r²SCAN+rVV10 run on RbCeNiS3 (Cmcm) finished: per-atom electron population of the occupied Rb(4p) states = 6.0, occupied Rb 4p band centre relative to the VBM = -10.88 eV, per-atom electron population of the occupied Ce(5d) states = 2.2, per-atom electron population of the occupied Ce(4f) states = 1.1, occupied Ce 4f band centre relative to the VBM = -1.06 eV, per-atom electron population of the occupied Ni(3d) states = 8.6
r²SCAN run on Eu1 Ir1 P1 (P2_13, #198) finished: per-atom electron population of the occupied Eu(5d) states = 1.7, per-atom electron population of the occupied Eu(4f) states = 6.8, E_F-referenced center of mass of the occupied Eu 4f partial DOS = -0.27 eV, per-atom electron population of the occupied Ir(5d) states = 8.1, E_F-referenced center of mass of the occupied Ir 5d partial DOS = -3.01 eV, per-atom electron population of the occupied P(3p) states = 3.5
r²SCAN+U run on K1 N3 O11 Pu1 (C2/c, #15) finished: per-atom electron population of the occupied N(2p) states = 1.8, occupied N 2p band centre relative to the VBM = -7.33 eV, per-atom electron population of the occupied O(2p) states = 4.4, occupied O 2p band centre relative to the VBM = -2.71 eV
r²SCAN+U run on As1 Na1 O5 V1 (P2_1/c, #14) finished: per-atom electron population of the occupied V(3d) states = 2.9, occupied V 3d band centre relative to the VBM = -3.33 eV, per-atom electron population of the occupied As(4s) states = 0.5, occupied As 4s band centre relative to the VBM = -9.62 eV, per-atom electron population of the occupied As(4p) states = 1.2, occupied As 4p band centre relative to the VBM = -6.01 eV
r²SCAN+rVV10 run on Al1 Ga1 In2 Se6 (C2/c, #15) finished: per-atom electron population of the occupied Al(3p) states = 1.6, per-atom electron population of the occupied Se(4p) states = 4.5, occupied Se 4p band centre relative to the VBM = -2.32 eV
r²SCAN run on O9 Rb6 Te2 (C2/c, #15) finished: per-atom electron population of the occupied O(2p) states = 5.1, occupied O 2p band centre relative to the VBM = -2.52 eV
r²SCAN run on Ir1 Ni1 Y2 (P2_1/m, #11) finished: per-atom electron population of the occupied Y(4d) states = 2.0, E_F-referenced center of mass of the occupied Y 4d partial DOS = -2.34 eV, per-atom electron population of the occupied Ni(3d) states = 8.9, E_F-referenced center of mass of the occupied Ni 3d partial DOS = -1.66 eV, per-atom electron population of the occupied Ir(5d) states = 8.2, E_F-referenced center of mass of the occupied Ir 5d partial DOS = -2.72 eV
r²SCAN run on C1 N2 Pm2 S2 (C2/m, #12) finished: per-atom electron population of the occupied Pm(5d) states = 1.6, occupied Pm 5d band centre relative to the VBM = -2.74 eV, per-atom electron population of the occupied C(2p) states = 1.9, occupied C 2p band centre relative to the VBM = -5.27 eV, per-atom electron population of the occupied N(2p) states = 3.9, occupied N 2p band centre relative to the VBM = -3.59 eV
r²SCAN+rVV10 run on Ca4AsTe2Cl (P2/m) finished: per-atom electron population of the occupied Te(5p) states = 5.4, occupied Te 5p band centre relative to the VBM = -2.28 eV, per-atom electron population of the occupied Cl(3p) states = 5.8, occupied Cl 3p band centre relative to the VBM = -5.63 eV
r²SCAN run on Ac1 O4 Rb1 Si1 (P2_1/m, #11) finished: per-atom electron population of the occupied Si(3p) states = 0.9, occupied Si 3p band centre relative to the VBM = -3.22 eV, per-atom electron population of the occupied O(2p) states = 5.0, occupied O 2p band centre relative to the VBM = -1.67 eV
r²SCAN run on Ba3Pb2BiO9 (P-1) finished: per-atom electron population of the occupied Ba(5p) states = 5.9, E_F-referenced center of mass of the occupied Ba 5p partial DOS = -12.09 eV, per-atom electron population of the occupied Pb(6s) states = 1.0, E_F-referenced center of mass of the occupied Pb 6s partial DOS = -7.85 eV, per-atom electron population of the occupied Pb(6p) states = 0.9, E_F-referenced center of mass of the occupied Pb 6p partial DOS = -4.55 eV
r²SCAN+rVV10 run on Eu1 K5 P4 Ta1 (Cc, #9) finished: per-atom electron population of the occupied K(3p) states = 6.0, occupied K 3p band centre relative to the VBM = -15.34 eV, per-atom electron population of the occupied Eu(5d) states = 1.4, per-atom electron population of the occupied Eu(4f) states = 6.9, occupied Eu 4f band centre relative to the VBM = -0.07 eV, per-atom electron population of the occupied Ta(5d) states = 3.8
r²SCAN run on Mg1 Sc1 Y2 (P4/mmm, #123) finished: per-atom electron population of the occupied Y(4d) states = 2.3, E_F-referenced center of mass of the occupied Y 4d partial DOS = -0.99 eV, per-atom electron population of the occupied Sc(3d) states = 1.7, E_F-referenced center of mass of the occupied Sc 3d partial DOS = -0.73 eV
r²SCAN run on Ir6 La1 Sn4 (P-6m2, #187) finished: per-atom electron population of the occupied La(5d) states = 2.1, E_F-referenced center of mass of the occupied La 5d partial DOS = -2.85 eV, per-atom electron population of the occupied La(4f) states = 0.2, E_F-referenced center of mass of the occupied La 4f partial DOS = -1.79 eV, per-atom electron population of the occupied Ir(5d) states = 8.2, E_F-referenced center of mass of the occupied Ir 5d partial DOS = -2.64 eV
r²SCAN run on CaAg3F6 (Cmmm) finished: per-atom electron population of the occupied Ag(4d) states = 9.7, occupied Ag 4d band centre relative to the VBM = -1.75 eV, per-atom electron population of the occupied F(2p) states = 5.7, occupied F 2p band centre relative to the VBM = -3.87 eV
r²SCAN run on Cu1 Lu2 S4 Tl1 (Cmcm, #63) finished: per-atom electron population of the occupied Tl(6s) states = 1.9, occupied Tl 6s band centre relative to the VBM = -4.51 eV, per-atom electron population of the occupied Tl(6p) states = 0.9, per-atom electron population of the occupied Lu(5d) states = 1.9, per-atom electron population of the occupied Lu(4f) states = 14, occupied Lu 4f band centre relative to the VBM = -5.09 eV